First-principles data

Within transition-state theory on rev-vdW-DF2//r²SCAN+rVV10 (no better than guessing on published processes), the initial uptake of bis(ethylcyclopentadienyl)ruthenium after the inhibitor 3-hexyne (100 Pa; a layer with a one-molecule gap in each cell wherever it stays) on bare Cu(111) surface versus a methylated amorphous SiO2 surface used to model SiOCH, with 2.8 Si-CH3 and 1.4 OH per nm² (precursor at 10 Pa) (remark: this method missed its lab check on sticking probabilities; first steps on ideal surfaces, not a film's selectivity; one patch of a glass that a learned potential made; the slab may have a lower form; this approach missed its lab check on selectivity; uptake on Cu(111) is rough; uptake on SiOCH may be too high) is found to have a base-10 logarithm of the uptake rate on Cu(111) relative to SiOCH at 250 °C of 5.7.